[r2SCAN] Zr8Al2C3N3 (space group P-3m1): 2p orbital population per N atom (occupied states) = 4.1, nitrogen 2p band centre (filled states only, Fermi level at zero) = -5.29 eV